According to hybrid DFT (HSE06), the sulfur–nickel complex (S_Si–Ni_i) in diamond cubic silicon (space group Fd-3m) (most stable geometry for each charge state) has a transition level above the valence band top at a hydrostatic volume change of -1.5% (+2/+1) of 0.469 eV, a transition level above the valence band top at a hydrostatic volume change of +1.5% (+2/+1) of 0.472 eV, a transition level above the valence band top at -2% biaxial strain in the (001) plane in the most favourable orientation (+2/+1) of 0.311 eV, a transition level above the valence band top at +2% biaxial strain in the (001) plane in the most favourable orientation (+2/+1) of 0.260 eV, a transition level above the valence band top at -1% strain under uniaxial stress along [110] in the most favourable orientation (+2/+1) of 0.382 eV and a transition level above the valence band top at +1% strain under uniaxial stress along [110] in the most favourable orientation (+2/+1) of 0.402 eV.
According to HSE06 (relaxed in HSE06), F_O in amorphous In-Zn oxide (In:Zn = 1:2) (mean of the values at the individual sites) (remark: a learned potential made the glass; not checked against measurements; some of the neutral vacancies are shallow in r2SCAN, and may ionise in a larger cell) has a Fermi level, counted upwards from the conduction band minimum, at which the ion takes two electrons and parts into a neutral O vacancy and a distant ion (charge +1) of 0.68 eV.
At the hybrid DFT (HSE06) level, the magnesium–silicon complex (Mg_Si–Si_C) in 4H-silicon carbide (space group P63mc) (4H polytype, charge -1, spin 1/2, on the quasi-cubic site of C and the quasi-cubic site of Si, about C3v symmetry, nucleus: Si with 4 C at 1.90 to 1.91 Å, 3.26 Å from the atom with the most spin) (remark: the isotropic part lacks core polarization) shows a principal ²⁹Si hyperfine value (smallest in size) of -24.5 MHz, a principal ²⁹Si hyperfine value (middle in size) of -24.5 MHz and a principal ²⁹Si hyperfine value (largest in size) of -25.2 MHz.
At the transition-state theory on RPBE level, a single Ti adatom at a close-packed step of fcc Co(100) (remark: the same calculation in r2SCAN+rVV10 missed its lab check on barriers) shows a rate per path of descending the step by a hop (25 °C) of 0.0023 s⁻¹, a rate per path of descending the step by a hop (100 °C) of 2.4 s⁻¹, a rate per path of descending the step by a hop (250 °C) of 6900 s⁻¹ and a rate per path of descending the step by a hop (400 °C) of 560000 s⁻¹.